Computed values

Ba3Zn2 (P-3m1) by r²SCAN -> density 4.458 g/cm3, average nearest-neighbor distance 3.377 Å, lattice parameter a 5.778 Å, unit-cell parameter c 6.993 Å, mean distance d_avg of the 11 nearest atoms from the Zn site 3.640 Å